Simulation summary

When the band of the symmetric Si-Cl stretch of Cl bonded to Si (mixed with the torsion of OH bonded to Si; skeletal bend at Si bonded to two Cl and two O; one mode per cell) at the reacting site after the step O-H* + O-SiCl3* → (O)2SiCl2* + HCl (earlier: SiCl4 binds at O-H and loses Cl as HCl) on amorphous SiO2 surface carrying 4.1 × 10¹⁴ OH/cm² (1.5 nm² cell) is calculated with r²SCAN+rVV10 (remark: one small patch, and a learned potential made the glass; the product may have lower forms; less sure, as it couples to atoms that were held), the share of the assigned vibration in the band is 31 %.